Q: What does SevenNet-0 (machine-learned potential) give for HgSn2Pb2S5 [Cm, no. 8] (Cm ordering, 62% unlike pairs)?
A: The energy difference ΔE with respect to the Cm arrangement having 14% dissimilar-atom pairs is -0.648 meV/atom.